Computed values

* Nd1 Ni1 Sb2 [#129]: DFT-r2SCAN D(E_F) with spin-orbit interaction 0.58 per eV per atom
* Ta4Nb3Zn [P4/mmm]: DFT-r2SCAN D(E_F) with spin-orbit interaction 1.11 per eV per atom, cohesive energy including spin-orbit coupling 6.32 eV/atom
* Ga2 Ta8 V1 [#12]: DFT-r2SCAN D(E_F) with spin-orbit interaction 0.81 per eV per atom
* Au1 Ga3 La2 [#25]: DFT-r2SCAN D(E_F) with spin-orbit interaction 0.64 per eV per atom
* Ba4 Hg3 Tl1 [#139]: DFT-r2SCAN D(E_F) with spin-orbit interaction 0.64 per eV per atom
* Au1 Ca6 Pd3 [#11]: DFT-r2SCAN D(E_F) with spin-orbit interaction 0.52 per eV per atom
* Bi1 Mn1 O6 Os1 [#102]: r2SCAN+U D(E_F) with spin-orbit interaction 0.26 per eV per atom
* Mg5Zn2Sn [I4/mcm]: DFT-r2SCAN D(E_F) with spin-orbit interaction 0.37 per eV per atom